We ran HSE06 on Mg2Zn3CdS2Se4 in P1 (-4.5% biaxial strain in the (100) plane) and found that its lowest optical phonon at the zone centre (negative if imaginary) is 48.86 cm⁻¹.
When CuNiSb2Sr2 in P-6m2, No. 187 (-2.4% biaxial strain in the (0001) plane) is calculated with MACE-MPA-0 (machine-learned potential), the lowest optical phonon at the zone centre (negative if imaginary) is 61.61 cm⁻¹.
We ran optB88-vdW on WSeTe in P-3m1 and found that its lowest optical phonon at the zone centre (negative if imaginary) is 19.25 cm⁻¹.
When MoAs2 in P-6m2 is calculated with HSE06, the lowest optical phonon at the zone centre (negative if imaginary) is 185.0 cm⁻¹.